Computed values

* O diffusion along the coincidence interface of Cu(111) with O-terminated α-quartz SiO2(0001), matched at 4:1 surface cells, rotated by 0°, SiO2 strained by 2.8% and 2.8%: GGA-PBEsol (remark: the same calculation in r2SCAN missed its lab check; an idealized interface; may depend on the cell's width) sum of migration energy along [1-21] and any defect formation energy 1.17 eV, minimum activation energy over directions, referenced to bulk diffusion 0.56 eV, Qgb − Qv + E_seg (minimum over directions, E_seg < 0 for segregation) -0.73 eV
* gallium nitride, Rh interstitial defect (Rh_{i}), charge 0, spin 1/2, about C1 symmetry, nucleus: Ga with 3 N at 1.87 to 2.23 Å and 1 Rh at 2.21 Å, 2.21 Å from the atom with the most spin: HSE (remark: the isotropic part lacks core polarization) smallest-magnitude principal value of the ⁶⁹Ga hyperfine tensor 52.8 MHz, middle principal value of A(⁶⁹Ga) by magnitude 57.2 MHz, principal value of A(⁶⁹Ga) with the greatest magnitude 68.7 MHz
* α-Ga2O3 (R-3c) with Mo on 1.56% of the Ga sites (6.5×10²⁰ cm⁻³), periodic array of neutral dopants, at the undoped r2SCAN lattice, no spin-orbit coupling: LAK on r2SCAN geometries (remark: not checked against measurements) conduction electron group velocity as a fraction of the undoped band's at the filling level for one electron per dopant atom, corrected for folding by the dopant superlattice 0.99, spectral weight of the unfolded conduction band at the level corresponding to one electron per dopant 99 %, Mo character of the conduction band at the Fermi level corresponding to one electron per dopant 0.3 %, fraction of the conduction band on the replaced host atom prior to doping, at the filling level for one electron per dopant 0.9 %
* ordered Mg0.5Zn0.5Se [P-4m2], Cd at the Zn position (Cd_{Zn}), an ordered alloy: HSE stable dopant charge state q (the only one) 0.00 e